Computed values

Calculations on InGa4As5 (space group R3m) with r2SCAN (remark: without LO-TO splitting) yield a maximum zone-center phonon frequency (no LO-TO splitting) of 275 1/cm.
Calculations on KBrF₂ (space group P6₃/mmc, no. 194) (on the lattice of RbBrF2) with PBE0-1/3+SOC (remark: without LO-TO splitting) yield a maximum zone-center phonon frequency (no LO-TO splitting) of 508 1/cm.
Calculations on MnFeSe₂ (space group P-4m2, no. 115) with rVV10 yield a formation energy from the elements of -0.2 eV atom⁻¹.
Calculations on Pt₇Ni₂ (space group P-31m, no. 162) (+0.8% biaxial strain in the (11-20) plane) with PBEsol yield a net magnetic moment μ of 0.4 μ_B/atom.
With rVV10, we obtain for Mo₂SnS₆ (space group P-3m1, no. 164) (remark: without LO-TO splitting) a maximum zone-center phonon frequency (no LO-TO splitting) of 374 1/cm.
With r2SCAN+rVV10, we obtain for gray Se (+3% uniaxial strain along [0001]) an E_strained − E_unstrained of 4.546 meV atom⁻¹ and a uniaxial stress (tension positive) of 1.868 GPa.
Calculations on Cr₇Ge (space group Pm-3, no. 200) (+1% biaxial strain in the (001) plane) with r2SCAN yield an atomic volume of 12 Å³/atom.
Calculations on Ta₄V₂C₃ (space group P3m1, no. 156) with LDA yield an electronic density of states near the Fermi level (within about 0.2 eV) of 0.354 states/eV per atom.